Crystal & Space group & Case & Theory & Result \\
\hline
LiRuO$_3$ (lithium ruthenium oxide) & #161 & - & DFT-r2SCAN & magnetization M 0.00 μ_B/atom \\
Al$_2$SnO$_4$ (aluminum tin oxide) & #40 & gap: HSE06, wavelength: 589, thickness: 500 & DFT-r2SCAN & calculated Kane parameter E$_p$ for the transition across the lowest direct bandgap 2.32 eV \\